With r²SCAN, we obtain for AuInI4 (R-3m, No. 166) (remark: doubtful: it includes the strain energy of another functional's geometry) an energy of formation of -0.36 eV/atom. With PBE, we obtain for TaTiCrC (P-3m1) (remark: doubtful: it includes the strain energy of another functional's geometry) an energy of formation of -0.12 eV/atom. With PBE, we obtain for MgAl2CGe (P3m1, No. 156) an energy of formation of 0.16 eV/atom. With MACE-MPA-0 (machine-learned potential), we obtain for Ge2ZrNbO6 (Amm2, No. 38) an energy of formation of -2.24 eV/atom. With rev-vdW-DF2, we obtain for Sn2Pb2SSe3 (Pm, No. 6) an energy of formation of -0.52 eV/atom. With SevenNet-0 (machine-learned potential), we obtain for Ti3Mn (Pm-3m) an energy of formation of -0.05 eV/atom. With r²SCAN, we obtain for Y2AlAs3 (P-6m2, No. 187) (remark: doubtful: it includes the strain energy of another functional's geometry) an energy of formation of -1.09 eV/atom. With PBE+U, we obtain for SrCr3Bi4O12 (Im-3, No. 204) an energy of formation of -1.80 eV/atom.